compound  system  method  remark  infrared intensity gained (per cell, as that of one line of the same height) [km/mol]
Si(001)-2×1 surface without adsorbates  gain peak (mostly the Ge-H stretch of GeH bonded to Ge and two Si) in the infrared difference spectrum (after less before, reacting groups only, field normal to the surface, 20 cm-1 line width) of the step SiH2Cl2(g) → SiHCl2* + H* (at the two atoms of one dimer (bare Ge and bare Ge)), in-plane cell area of 2.4 nm²  r²SCAN+rVV10  not checked against measurements; this method's intensities are noisy on Si and Ge, and weak ones by twofold or more; the product may have lower forms  16
OH-terminated α-cristobalite SiO₂(101) with 4.9 single Si-OH groups per nm²  gain peak (mostly the C-O stretch of CO bonded to Mo; the highest in wavenumber of 4 such) in the infrared difference spectrum (after less before, reacting groups only, field normal to the surface, 20 cm-1 line width) of the step Mo(CO)6 → Mo(CO)5* + CO, in-plane cell area of 1.6 nm²  r²SCAN+rVV10  not checked against measurements; the product may have lower forms  54
clean monoclinic HfO₂(-111) surface  gain peak (mostly the antisymmetric deformation of CH3 bonded to N; the lower in wavenumber of 2 such) in the infrared difference spectrum (after less before, reacting groups only, field normal to the surface, 20 cm-1 line width) of the step SiMe3(NMe2) → SiMe3* + NMe2*, in-plane cell area of 1.3 nm²  r²SCAN+rVV10  not checked against measurements; the product may have lower forms  1.5
β-Si₃N₄(0001) with surface densities of 6.0 nm⁻² for NH₂ and 6.0 nm⁻² for NH  gain peak (mostly the scissor of NH2 bonded to Hf and Si; the lower in wavenumber of 2 such) in the infrared difference spectrum (after less before, reacting groups only, field normal to the surface, 20 cm-1 line width) of the step N-H* + Hf(OMe)4 → N-Hf(OMe)3* + MeOH, in-plane cell area of 1.5 nm²  r²SCAN+rVV10  not checked against measurements; the product may have lower forms  26